1. PdNiCuO4 [Imma, no. 74]: HSE06 hybrid DFT theoretical least direct gap 1.34 eV